First-principles data

At the AM05 level, Al5 Ta1 Ti1 Zr1 [P4/mmm] shows a density of electronic states g(E) within roughly 0.2 eV on either side of the Fermi level of 0.391 states/eV per atom. According to HSE06, Cu1 Fe1 N1 [P4/nmm] (4 GPa) has a density of electronic states g(E) within roughly 0.2 eV on either side of the Fermi level of 0.262 states/eV per atom, a spin polarization near the Fermi level of -21.55 % and a max. atomic spin moment ms of 3.740 μ_B. At the HSE06 level, Ba1 Mg2 Zn2 [I4/mmm] shows a density of electronic states g(E) within roughly 0.2 eV on either side of the Fermi level of 0.627 states/eV per atom. At the BEEF-vdW level, NbCuZn [Cmcm] shows a density of electronic states g(E) within roughly 0.2 eV on either side of the Fermi level of 0.715 states/eV per atom. At the optB86b-vdW+U+SOC level, Eu2 Ge6 Pd1 Pt1 [Amm2] shows a density of electronic states g(E) within roughly 0.2 eV on either side of the Fermi level of 0.325 states/eV per atom, a max. atomic spin moment ms of 6.689 μ_B and a largest magnitude of the atomic orbital moment μL of 0.035 μ_B. According to vdW-DF-cx, Au1 Mg4 Pd2 Rh1 [R-3m] has a density of electronic states g(E) within roughly 0.2 eV on either side of the Fermi level of 0.422 states/eV per atom. At the HSE06 level, Co4 Nb3 Zn1 [R-3m] (constrained to the Cr3Co4Zn lattice) shows a density of electronic states g(E) within roughly 0.2 eV on either side of the Fermi level of 0.702 states/eV per atom. At the LDA level, TiMoGe2Si2 [Amm2] shows a density of electronic states g(E) within roughly 0.2 eV on either side of the Fermi level of 0.431 states/eV per atom. According to HSE06, Co2 Hf1 Si2 [I4/mmm] (+2% biaxial strain parallel to (110), zero out-of-plane strain) has a density of electronic states g(E) within roughly 0.2 eV on either side of the Fermi level of 0.295 states/eV per atom, an energy difference ΔE with respect to the unstrained lattice of 15.91 meV/atom and a mean biaxial stress (tension positive) of 9.412 GPa. At the HSE06 level, C1 Sc1 Te1 Y1 [P-3m1] shows a density of electronic states g(E) within roughly 0.2 eV on either side of the Fermi level of 0.108 states/eV per atom. According to HSE06, Co4 Hf1 Nb1 Si4 [Cmmm] (uniaxial strain ε = +0.8% along [100]) has a density of electronic states g(E) within roughly 0.2 eV on either side of the Fermi level of 0.302 states/eV per atom, an energy difference ΔE with respect to the unstrained lattice of 0.974 meV/atom and a stress along the uniaxial loading direction (positive for tension) of 2.982 GPa. At the PBEsol level, B1 C2 Mg2 [I4/mmm] shows a density of electronic states g(E) within roughly 0.2 eV on either side of the Fermi level of 0.191 states/eV per atom. At the r2SCAN level, Li1 P1 Sn1 [R-3m] shows a density of electronic states g(E) within roughly 0.2 eV on either side of the Fermi level of 0.071 states/eV per atom. At the PBEsol level, Pd3Si2 [R-3m] (-2.4% biaxial strain in the (0001) plane) shows a density of electronic states g(E) within roughly 0.2 eV on either side of the Fermi level of 0.459 states/eV per atom and a mean biaxial stress (tension positive) of -7.566 GPa. According to BEEF-vdW, ordered La3As1.5P0.5 [Cm] has a density of electronic states g(E) within roughly 0.2 eV on either side of the Fermi level of 0.879 states/eV per atom. According to r2SCAN+SOC, In2 Li1 Ru1 [Fm-3m] has a density of electronic states g(E) within roughly 0.2 eV on either side of the Fermi level of 0.477 states/eV per atom and an average vF of 6.584 10⁵ m/s.